## w-BN in P63mc, -2.4% uniaxial strain along [11-20]
DFT (r2SCAN) results
average Poisson strain: 0.220 %

## BaAgP in P-6m2, uniaxial strain ε = -1.5% along [0001]
hybrid DFT (HSE06) results
average Poisson strain: 0.208 %

## Cs3PS3 in R3m, uniaxial strain ε = +1.5% along [1-100]
DFT (r2SCAN) results
average Poisson strain: -0.335 %

## MgHgGe2As4 in I-4, uniaxial strain ε = -1.2% along [001]
DFT (r2SCAN) results
average Poisson strain: 0.422 %

## ScZnAlO4 in R3m, uniaxial strain ε = -1.2% along [0001]
DFT (r2SCAN) results
average Poisson strain: 0.384 %

## BaMgAl in I4/mmm, uniaxial strain ε = +1% along [110]
DFT (r2SCAN) results
average Poisson strain: -0.247 %

## La6InAgZn4 in I4/mmm, uniaxial strain ε = +2.4% along [001]
DFT (r2SCAN) results
average Poisson strain: -0.928 %

## RhAl3S6 in R-3, uniaxial strain ε = +0.8% along [0001]
DFT (r2SCAN) results
average Poisson strain: -0.173 %

## Bi2Te3-type In2Te3 in R-3m, uniaxial strain ε = -1.2% along [0001]
r2SCAN+D3(BJ) results
average Poisson strain: 0.237 %

## AgAlTe2 in I-42d, uniaxial strain ε = -0.8% along [110]
DFT (r2SCAN) results
average Poisson strain: 0.269 %

## kesterite Cu2ZnSnS4, uniaxial strain ε = +3% along [001]
hybrid DFT (HSE06) results
average Poisson strain: -1.123 %

## YScGaN3 in P3m1, uniaxial strain ε = +1.5% along [1-100]
DFT (r2SCAN) results
average Poisson strain: -0.450 %

## SnSi5 in I-4m2, +3% uniaxial strain along [001]
DFT (r2SCAN) results
average Poisson strain: -0.776 %

## ZrGeSb in P4/nmm, +1% uniaxial strain along [001]
DFT (r2SCAN) results
average Poisson strain: -0.213 %

## SrNbNO2 in I4cm, uniaxial strain ε = +1% along [110]
hybrid DFT (HSE06) results
average Poisson strain: -0.330 %

## Sc3Te2Se in P-3m1, uniaxial strain ε = -1.5% along [0001]
DFT (r2SCAN) results
average Poisson strain: 0.557 %

## omega-Nb, uniaxial strain ε = +3% along [1-100]
DFT (r2SCAN) results
average Poisson strain: -0.908 %

## CdInPS in R3m, uniaxial strain ε = +2.4% along [0001]
DFT (r2SCAN) results
average Poisson strain: -0.611 %

## PdCu4 in I4/m, uniaxial strain ε = +2.25% along [001]
DFT (r2SCAN) results
average Poisson strain: -0.911 %

## Ba3V2O8 in R-3m, uniaxial strain ε = +0.75% along [1-100]
DFT (r2SCAN) results
average Poisson strain: -0.213 %

## MgSe in R3m, uniaxial strain ε = +0.8% along [1-100]
DFT (r2SCAN) results
average Poisson strain: -0.271 %

## AlB2-type MnB2 in P6/mmm, +0.75% uniaxial strain along [1-100]
DFT (r2SCAN) results
average Poisson strain: -0.125 %

## SnGe4SSe4 in R3m, uniaxial strain ε = -3% along [0001]
DFT (r2SCAN) results
average Poisson strain: 0.600 %

## Sc2InN3 in P-3m1, uniaxial strain ε = +1% along [0001]
DFT (r2SCAN) results
average Poisson strain: -0.182 %